DFT results

compound & space group & case & method & remark & net magnetic moment μ [μ_B/atom] \\
\hline
NbCo4Ag5 & P4/mmm & - & OFR2 & - & 0.7 \\
Pt4Ni3 & R3 & spins ferromagnetic & BLYP & - & 0.5 \\
VFe5 & Cmmm & - & DFT (PBEsol) & doubtful & 1.5 \\
Ba3Cr2O8 & R-3m & - & DFT (PBEsol) & - & 0.2 \\
VTe & Cmcm & on the lattice of VSe & DFT (PBEsol) & - & 0.0 \\
half-Heusler DyAuPb & - & - & DFT (r2SCAN) & - & 1.6 \\
Co4P6N12S & I-43m & - & DFT (LDA) & not the ground state & 0.5 \\
BaLa2MnS5 & I4/mcm & spins ferromagnetic & DFT (PBEsol) & - & 0.6 \\
Pu4As3P & Pm-3m & - & DFT (r2SCAN) & - & 2.5 \\
Pt10NiPd & P2/m & - & PBEsol+SOC & - & 0.1 \\
CrCu3 & Pmmn & on the lattice of CrRh3 & DFT (LDA) & - & 0.9 \\
RuIr4Ni5 & P3m1 & - & DFT (LDA) & - & 0.2 \\
V2FeC2 & Cmc21 & - & TPSS & - & 0.3 \\
Bi2RuFeO6 & Cm & - & BLYP & - & 0.6 \\
RuInF6 & R-3m & - & DFT (r2SCAN) & not the ground state & 0.4 \\
Ti2FeCo & P4/mmm & on the lattice of Ti2FeIr & vdW-DF2 & - & 0.2 \\